Q: What does r2SCAN meta-GGA give for the (110) surface of Gd2MoO6 [C2/c]?
A: The surface energy is 0.9 J/m².